CO₂(ads) → CO(ads) + O(ads) on Mo(110) at an O precoverage of 6.2 nm⁻², 1.12 nm² cell by harmonic transition-state theory on RPBE//rev-vdW-DF2 (remark: the layer rearranges into a higher form than its reference, and a lower one may exist; any barrier to entering the layer is left out) => log10 of the reaction probability per collision from the gas (300 °C, if the layer doesn't block it) -6.2
CH₃CH₂OH* → CH₂CH₂OH* + H* on ethylbenzene-precovered Ru(0001) (1.3 molecules/nm²), 1.59 nm² cell, PhEt: ethylbenzene by harmonic transition-state theory on optB88-vdW//rev-vdW-DF2 (remark: the same calculation in rev-vdW-DF2 missed its lab check on clean surfaces' barriers; any barrier to entering the layer is left out) => log10 of the reaction probability per collision from the gas (300 °C, if the layer doesn't block it) -4.8
SiH₃OC(CH₃)(CHC(CH₃)(O))* → SiH₂OC(CH₃)(CHC(CH₃)(O))* + H* on Ir(111) by harmonic transition-state theory on optB88-vdW//rev-vdW-DF2 (remark: the same calculation in rev-vdW-DF2 missed its lab check on barriers; the barrier may be far too high, as the path may not begin at the reactant's lowest pose; it probably has a faster way to split; no saddle was found on the path; further bonds break past the saddle) => log10 of the reaction probability per collision from the gas (300 °C) 0.0